[DFT (r2SCAN)] CaO6Pb2Ru (#14): average volume per atom = 13.7 A^3/atom